Simulation summary

According to ωB97M-V without VV10//ωB97X-D3(BJ), gaseous Pt(PF3) (name: (trifluorophosphine)platinum) (remark: not checked against measurements) has a mean static electronic polarisability of 8.72 Å3.
According to ωB97X-D3(BJ), gaseous XeF (name: xenon monofluoride) has a Xe-F internuclear distance of 2.379 angstrom.
According to r²SCAN, interstitial O in diamond-cubic Ge in Fd-3m (at the measured lattice, charge 0, C1 but nearly C2 symmetry) has a mean O–Ge distance over 2 neighbors of the defect O atom in a 64-site cell with one k-point of 1.775 angstrom and a net integrated spin magnetization of 0 μ_B.
According to r2SCAN+rVV10, the band of the symmetric Si-C stretch of CH3 bonded to Si (mixed with the wag of NH2 bonded to Al; one mode per cell) at the reacting site after the step N-H* + SiMe3(NMe2) → N-SiMe3* + HNMe2 on NH₂/H-terminated AlN(101̄0) (one NH₂ on each surface Al, one H on each surface N) (simulation cell of 0.9 nm²) (remark: the product may have lower forms; less sure, as it couples to atoms that were held) has an assigned motion's contribution to the vibrational band of 21 %.